First-principles data

Q: What does vdW-DF-cx give for ordered W0.5Mo0.5Pt [I4/mmm] (in the unit cell of WMoRh2)?
A: The near-Fermi-level density of states (DOS, window half-width ≈ 0.2 eV) is 0.902 states/eV per atom and the average Fermi velocity is 3.800 10⁵ m/s.

Q: What does PET-OMAD-S (machine-learned potential) give for Ag3Te8Y3Zr [R-3m]?
A: The elastic stiffness coefficient c44 is 10.98 GPa, the isotropic Poisson ratio (VRH) is 0.356, the longitudinal wave velocity of the polycrystalline aggregate is 3.215 km s⁻¹, the aggregate shear-wave velocity VS is 1.522 km s⁻¹ and the θD^el is 165.9 K.